Relaxed structures from a DFT study of the reaction Ni(CH2CHCH2)(Cp)* → Ni(CH2CHCH2)* + (Cp)* on Ni/Si-terminated NiSi(111) precovered with 3.5 CH3 per nm²

They can include metastable forms and reference structures, such as a clean host or a free molecule. Learned potentials proposed many of the starting structures, and made any amorphous part.

A slab (C4H12Ni42Si48), relaxed in rev-vdW-DF2 with the first 51 atoms held:
106
Lattice="12.2077 0 0 -3.6401 9.4845 0 0 0 25" pbc="T T F"
Si 10.925 0.632 6
Si 5.643 3.794 6
Si 0.36 6.955 6
Ni 10.224 2.833 6.214
Ni 4.942 5.995 6.214
Ni -0.341 9.156 6.214
Si 5.426 0.475 6.349
Si 0.144 3.637 6.349
Si 7.069 6.798 6.349
Si 1.746 1.488 6.425
Si 8.671 4.65 6.425
Si 3.389 7.811 6.425
Ni 3.874 2.291 6.56
Ni -1.409 5.453 6.56
Ni 5.516 8.614 6.56
Si 8.455 1.331 6.774
Si 3.172 4.492 6.774
Si -2.11 7.654 6.774
Ni 6.365 2.25 7.511
Ni 1.083 5.412 7.511
Ni 8.008 8.573 7.511
Ni -0.119 1.743 7.78
Ni 6.806 4.905 7.78
Ni 1.523 8.066 7.78
Si 9.998 2.662 8.517
Si 4.716 5.824 8.517
Si -0.567 8.985 8.517
Ni 2.372 1.702 8.731
Ni 9.297 4.863 8.731
Ni 4.015 8.025 8.731
Si 6.102 0.357 8.942
Si 4.499 2.505 8.866
Si 0.82 3.518 8.942
Si -0.783 5.667 8.866
Si 7.745 6.68 8.942
Si 6.142 8.828 8.866
Ni 8.229 1.16 9.077
Ni 2.947 4.321 9.077
Ni -2.336 7.483 9.077
Si 0.603 0.2 9.291
Si 7.528 3.361 9.291
Si 2.246 6.522 9.291
Ni 10.721 1.119 10.028
Ni 5.438 4.28 10.028
Ni 0.156 7.441 10.028
Ni 4.236 0.612 10.296
Ni -1.046 3.773 10.296
Ni 5.879 6.934 10.296
Si 2.147 1.531 11.033
Si 9.072 4.692 11.033
Si 3.789 7.854 11.033
Ni 1.461 3.725 11.213
Ni 6.692 0.562 11.273
Ni 8.364 6.911 11.252
Si 8.847 1.335 11.409
Si 5.157 2.389 11.429
Si -1.697 7.721 11.416
Si 3.592 4.524 11.455
Si -0.095 5.533 11.48
Ni 2.043 6.319 11.536
Si 6.823 8.709 11.459
Ni 0.401 0.039 11.594
Ni 7.318 3.177 11.564
Si 6.631 5.395 11.749
Si -0.306 2.244 11.761
Si 1.279 8.53 11.787
Ni 9.772 3.125 12.51
Ni 4.48 6.265 12.721
Ni 2.73 0.012 12.777
Ni -1.993 5.728 12.81
Ni 4.918 8.931 12.828
Ni 3.305 2.647 12.861
Si 6.504 0.243 13.644
Ni 5.795 2.51 13.592
Si 1.279 3.427 13.617
Si 8.221 6.716 13.649
Ni 0.481 5.682 13.704
Ni 7.376 8.898 13.66
Si 2.539 6.607 13.828
Ni -0.54 1.889 13.907
Si 7.904 3.179 13.935
Ni 6.532 5.02 13.91
Si -1.095 7.466 13.925
Si 9.494 1.226 14.007
Ni 1.042 8.248 13.968
Si -1.069 4.065 14.22
Si 4.331 4.294 14.164
Si 0.89 0.112 14.277
Si 4.184 1.052 14.336
Si 5.842 7.302 14.306
C 3.815 4.436 16.008
C 1.049 0.057 16.191
C 4.115 1.073 16.239
H 2.826 3.99 16.183
C 5.51 7.495 16.169
H 3.78 5.48 16.34
H 4.434 7.647 16.352
H 6.047 8.385 16.529
H 3.983 0.058 16.641
H 1.2 1.064 16.605
H 5.08 1.461 16.6
H 3.311 1.713 16.625
H 4.56 3.904 16.619
H -1.798 8.871 16.551
H 8.647 9.169 16.558
H 5.853 6.623 16.743
